formula; system; method; remark; result
unsupported (101) nanosheet comprising 5 cationic layers of t-ZrO₂ (P42/nmc); 1 oxygen per 45 Å² of each face exchanged for 2 chlorine apiece, indices for lattice parameters 3.6, 3.6 and 5.2 Å; one-shot HSE06 on r2SCAN+rVV10 orbitals and geometries; "not checked against measurements; the k-mesh can miss a band edge"; "average ionization potential of the two surfaces 8.53 eV; mean of the top- and bottom-surface EAs 3.45 eV; calculated band gap (counting any surface states) 5.08 eV"
unsupported (001) nanosheet comprising 6 cationic layers of t-HfO₂ (P42/nmc); ε∥ = -1.5% (biaxial), both faces clean, (hkl) in the 3.6 × 3.6 × 5.2 Å setting; one-shot HSE06 on r2SCAN+rVV10 orbitals and geometries; "this method missed its lab check; the k-mesh can miss a band edge"; ionization energy from the bulk VBM averaged over both surfaces 9.02 eV
isolated slab with 6 metal-atom layers built from bulk P21/c Hf₀.₅Zr₀.₅O₂ in the (110) orientation; bare, with alternating planes of hafnium and zirconium; r2SCAN+rVV10; "the same calculation in HSE06 missed its lab check; the k-mesh can miss a band edge"; ionization energy from the bulk VBM averaged over both surfaces 6.12 eV